Task: estimate the DFT (r2SCAN) result for a nitrogen interstitial defect (N_i) in low quartz (SiO2) (overall spin moment 0 μB when the defect charge is -1, 1 μB when it is -2, metastable arrangement when it is -1) (remark: a lower electronic state was found; one charge is never the lowest (negative U); one vibration describes it poorly; from an extrapolated curve; such values missed their lab check).
Answer: Huang Rhys factor (charge -2, from the geometry of charge -1) 110

Q: What does r²SCAN ΔSCF on r²SCAN+rVV10 geometries give for a C atom (in C2H5S; bonded to 3 H and C) of reacted EtSH (split into C2H5S (on Hf) and H (on O)) on clean m-HfO2(001) (coverage 0.95 × 10¹⁴ cm⁻²) (remark: not checked against measurements; the surface is metastable, as it has a lower form; other products may be lower)?
A: The core-level C 1s binding-energy shift (relative to C bonded to 3 H and C in gaseous EtSH) is -0.72 eV, the initial-state part of the C 1s shift (relative to C bonded to 3 H and C in gaseous EtSH) is 0.39 eV and the final-state (screening) part of the C 1s shift (relative to C bonded to 3 H and C in gaseous EtSH) is -1.11 eV.

Task: estimate the RPBE on rescaled r²SCAN geometries result for a suspended (111)-oriented film, 0.74 nm in thickness, of intermetallic NiAl in Pm-3m (9 atomic layers thick, Al-terminated top and bottom, current in the [1-21] direction at 300 K) (remark: not checked against measurements).
Answer: ballistic conductance per width 9.83 G₀/nm, ballistic conductance per cross-sectional area 1.01 ×10¹⁵ S/m², ratio to the bulk's ballistic conductance per area 0.992 and ratio to the bulk's conductivity (at the same constant relaxation time) 0.800

Q: What does PBE0-D3(BJ) give for the gas-phase reaction BH2OCH(CH2N(CH3)2)(CH3) → CH3CHCHN(CH3)CH3 + BH2OH (remark: not checked against measurements)?
A: The reaction enthalpy at 298 K is 91.0 kJ/mol and the reaction entropy at 298 K and 1 bar is 210 J/(mol K).

Task: estimate the rev-vdW-DF2 result for CH3CH2OH* → CH3CHOH* + H* on Rh(111) precovered with 9.9 CO/nm² (supercell area of 1.01 nm²) (remark: the barrier may be too high, as the path starts above the reactants' lowest state; the barrier may be too low, as DFT didn't follow the whole path).
Answer: C-H distance in the transition state (breaking bond) 1.67 Å, magnitude of the transition state's imaginary frequency (rigid slab) 277 cm-1, net Bader charge on the adsorbate in the transition state 0.53 e and zero-point correction to the forward barrier -0.17 eV

Q: What does r²SCAN+rVV10 on rescaled rev-vdW-DF2 geometries give for Zn in place of one Nb atom 4.1 Å below the Si-terminated NbSi2(10-12) surface (remark: the same calculation in rev-vdW-DF2 missed its lab check on pure metals)?
A: The substitution energy (Zn taken from solid Zn, Nb returned to solid Nb) is 3.92 eV.

Q: What does rev-vdW-DF2 give for solid Ga(C2H7N)H3 (C2H7N has SMILES CNC) (molecular crystal, space group C2/c, 4 formula units per primitive cell)?
A: The density is 1.479 g/cm³, the lattice constant along the unique axis is 6.316 Å and the lowest optical phonon wavenumber at Γ is 38 cm-1.

Q: What does HSE06 on r²SCAN+rVV10 geometries give for non-polar orthorhombic (Pbcn) Hf0.5Zr0.5O2 with Y on 12.5% of the cation sites and Ta on 12.5% of the cation sites (stress-free, one quasi-random Hf12Zr12Y4Ta4O64 cell) (remark: not checked against measurements)?
A: The calculated band gap (counting any defect levels) is 5.8 eV.

Task: estimate the DD-RSH-CAM result for O on S's site in 2H-MoS2 in P63/mmc.
Answer: only stable charge 0.00 e

Q: What does r²SCAN molecular dynamics give for the recoil ejection of SiHF from the surface of (100)-oriented Si (2×1 reconstruction, starting termination of one H per dimer atom, subsequent HF uptake of 0.8 nm⁻²) (1.18 nm² cell, 0 K, one simulation of a 6.135 eV kick along the outward normal to the whole SiHF unit, which is anchored by 2 Si-Si bonds and whose Si sits 1.34 Å below the top atom)?
A: The force pulling the SiHF back (at 11.8 fs) is 2.99 eV/Å, the force pulling the SiHF back (at 22.3 fs) is 3.57 eV/Å, the force pulling the SiHF back (at 37.3 fs) is 3.36 eV/Å, the force pulling the SiHF back (at 61.3 fs) is 1.47 eV/Å, the force pulling the SiHF back (at 106.3 fs) is 0.01 eV/Å and the force pulling the SiHF back (at 157.3 fs) is 0.15 eV/Å.

Q: What does PBEsol on r²SCAN+rVV10 geometries give for a (110) rs-SrO/rs-BaO SL (alternating 1 and 1 cation layers, zero stress, space group P4mm, pseudocubic axes with a ≤ b) (remark: this method missed its lab check)?
A: The optical permittivity along a is 4.08, the optical permittivity along b is 4.08 and the optical permittivity along c is 4.08.

Task: estimate the DFT (r2SCAN) result for an In atom (bonded to 6 O; to 5 O without the defect; 3.65 Å from the defect) at an O vacancy holding two H (charge 0; as two H on metals; the missing O was bonded to 4 In; nearest metals In at 1.8 Å, In at 2.4 Å, In at 2.5 Å, In at 3.1 Å and In at 3.7 Å) in In2O3 (amorphous) (remark: such values missed their lab check, which had only other elements; a learned potential made the glass).
Answer: quadrupole coupling C_Q of ¹¹⁵In -307 MHz and field-gradient asymmetry η 0.42

Task: estimate the DFT-PBEsol result for HfO2 (polar orthorhombic, No. 29) doped with Gd and Nb on 12.5% and 12.5% of the cation sites respectively (fully relaxed, single Hf24Gd4Nb4O64 SQS) (remark: not checked against measurements; 4f levels left out).
Answer: calculated band gap (counting any defect levels) 3.0 eV

Q: What does scalar-relativistic ωB97M-V give for an isolated pair of neutral Zn and Ir atoms (lowest electronic state found, relative to the separate atoms) (remark: not checked against measurements)?
A: The interaction energy (0.35 Å apart) is 8044.9 eV, the interaction energy (0.4 Å apart) is 5459.3 eV, the interaction energy (0.45 Å apart) is 3837.8 eV, the interaction energy (0.5 Å apart) is 2760.1 eV, the interaction energy (0.6 Å apart) is 1452.9 eV and the interaction energy (0.7 Å apart) is 791.3 eV.

Q: What does r²SCAN+rVV10 give for AlN (wurtzite), Mg content 16.7% and Ti content 16.7% of cation sites ((0001) growth plane, -2% biaxial strain, one quasi-random Al32Mg8Ti8N48 simulation cell, free of domain walls)?
A: The clamped-ion piezoelectric constant e33 is -0.67 C/m², the internal-strain part of the piezoelectric constant e33 is 2.01 C/m² and the clamped-ion elastic constant C33 is 437 GPa.

Task: estimate the DFT (r2SCAN) result for nitrogen substituting for oxygen in amorphous indium gallium zinc oxide (In:Ga:Zn = 2:1:3) (nearest neighbors of the original O atom: Ga (1.86 Å), Zn (1.99 Å), Zn (2.07 Å), In (2.24 Å)) (remark: a learned potential made the glass; not checked against measurements, and a related check on crystals missed; the RPA puts such levels lower in energy; one site in one model).
Answer: transition level below conduction band (+1/-1) 1.04 eV

Task: estimate the BEEF-vdW on rescaled rev-vdW-DF2 geometries result for Ta_Co in CoSi(100) (Co/Si-terminated, site depth 4.3 Å) (remark: the same calculation in rev-vdW-DF2 missed its lab check on pure metals; the clean slab may be magnetic).
Answer: substitution energy (Ta taken from solid Ta, Co returned to ferromagnetic solid Co) 2.56 eV

Q: What does r²SCAN with HSE06 band edges give for oxygen replacing carbon (OC) in 4H-SiC in P63mc (lattice site of multiplicity 2 and Wyckoff letter b, bonded to 4 Si, bond lengths averaging 1.88 Å) (remark: the host's gap may be too narrow)?
A: The transition level above valence band (+2/+1) is 2.16 eV, the transition level below conduction band (+2/+1) is 0.98 eV, the transition level above valence band (+1/0) is 2.64 eV and the transition level below conduction band (+1/0) is 0.50 eV.

Q: What does B2GP-PLYP-D3(BJ)//ωB97X-D3(BJ) give for the gas-phase dissociative electron attachment e⁻ + SiCpMe → SiCp + CH3⁻ (remark: not checked against measurements)?
A: The thermochemical threshold energy at 0 K is 2.95 eV.

Task: estimate the HSE06 on r²SCAN geometries result for an O atom (bonded to 1 Ga and 2 Zn; 3.85 Å from the defect) at interstitial H (charge +1; as a hydroxyl; nearest metals Ga at 2.3 Å, Zn at 2.6 Å, Ga at 2.7 Å, Zn at 2.9 Å and Zn at 3.1 Å) in amorphous Ga-Zn oxide (Ga:Zn = 1:5) (remark: such values missed their lab check; a learned potential made the glass).
Answer: quadrupole coupling C_Q of ¹⁷O 5.67 MHz

Task: estimate the binary-encounter-Bethe (BEB) theory on Hartree-Fock orbitals with an ωB97M-V threshold result for gaseous MoO(OMe) (name: methoxooxomolybdenum) (remark: not checked against measurements; Hartree-Fock's electronic state may differ from DFT's).
Answer: total electron-impact ionization cross section at 8 eV 0.0296 Å², total electron-impact ionization cross section at 10 eV 0.288 Å², total electron-impact ionization cross section at 12 eV 0.605 Å², total electron-impact ionization cross section at 15 eV 1.46 Å², total electron-impact ionization cross section at 20 eV 3.45 Å² and total electron-impact ionization cross section at 30 eV 6.47 Å²

Task: estimate the harmonic transition-state theory on r²SCAN+rVV10//rev-vdW-DF2 result for the decomposition of adsorbed SiHN(C(CH3)(NCH3))(CH3) to adsorbed SiN(C(CH3)(NCH3))(CH3) and adsorbed H over Ru(10-11) (remark: the same calculation in rev-vdW-DF2 missed its lab check on barriers; no saddle, as the path falls straight to the products).
Answer: log10 of the forward rate constant in s⁻¹ (200 °C) 9.9, log10 of the forward rate constant in s⁻¹ (300 °C) 10.4, log10 of the forward rate constant in s⁻¹ (400 °C) 10.9 and log10 of the backward rate constant in s⁻¹ (300 °C, per site at unit coverages) 5.0

Q: What does r²SCAN+rVV10 give for the reaction O-H* + TiCl4 → O-TiCl3* + HCl on amorphous Al2O3 with 7.2 OH per nm² (1.11 nm² cell) (remark: one patch of a glass that a learned potential made; other bonds change too; the slab has a lower form)?
A: The length of the new Ti-O bond in the product is 1.71 Å.

Task: estimate the PBE0-D3(BJ) result for the gas-phase reaction TiCl4 → TiCl3 + Cl.
Answer: Ti-Cl distance to the leaving ligand in the reactant 2.163 Å, total Wiberg-Mayer bond order to the leaving ligand 1.08, relaxed force constant of the bond that breaks 269 N/m, Bader charge on the leaving ligand in the reactant -0.52 e and electronic dissociation energy to unrelaxed fragments 406 kJ/mol